First-principles data

## Ta2C (space group Pbcn), (001) surface, 8.1 Å film
PBEsol results
surface energy σ: 3.95 J/m^2

## zinc-blende mercury(II) selenide, (110) surface plane, t$_{film}$ = 8.7 Å
SCAN results
remark: doubtful: it includes the strain energy of another functional's geometry
surface energy σ: 0.16 J/m^2